orthorhombic Hf<sub>4</sub>C<sub>2</sub>Sb [Cmcm, No. 63] by r2SCAN → calculated SOC-corrected band gap 0.00 eV
monoclinic Co<sub>3</sub>AlSi<sub>5</sub> [C2/c, No. 15] by r2SCAN → bulk resistivity times mean free path along the axis where the product is largest 13.1 ×10⁻¹⁶ Ω m²
cubic MnFe<sub>15</sub> [Pm-3m, No. 221] by r2SCAN → CIELAB lightness L* 79, colour parameter a* 2, colour coordinate b* 3, colour coordinate C* (CIELAB) 4
monoclinic RuAsPo [P2<sub>1</sub>/c, No. 14] by r2SCAN → ΔE<sub>hull</sub> 0.0 meV/atom, atomization energy per atom 4.09 eV per atom, D<sub>calc</sub> 10.04 g/cm³, formation energy E<sub>f</sub> calculated with spin–orbit coupling (SOC) -0.243 eV per atom